Task: estimate the PBE+D3 result for a (010) slab of AlGaInAs3 [Cm] (4.2 Å thick film).
Answer: computed band gap 1.9 eV